DFT results

PBEsol gives cubic PtZrGe (110) (F-43m, #216) (thickness t = 8.7 Å) a mean distance to the nearest neighbour of 2.575 Å, a distance between the film's outermost nuclei of 6.528 Å and a shortest distance between two atoms of 2.518 Å.

PBEsol predicts that cubic CrN (110) (thickness t = 4.3 Å) (remark: not the ground state) has a mean distance to the nearest neighbour of 1.981 Å, a distance between the film's outermost nuclei of 2.844 Å and a shortest distance between two atoms of 1.944 Å.

LDA gives the (110) surface of zinc-blende AlP (F-43m) (9.6 Å film) a mean distance to the nearest neighbour of 2.328 Å, a distance between the film's outermost nuclei of 8.043 Å and a shortest distance between two atoms of 2.305 Å.

PBE gives monoclinic MnMg2B6 (001) (C2/m, #12) (thickness t = 18.6 Å) a mean distance to the nearest neighbour of 1.927 Å, a distance between the film's outermost nuclei of 16.68 Å and a shortest distance between two atoms of 1.623 Å.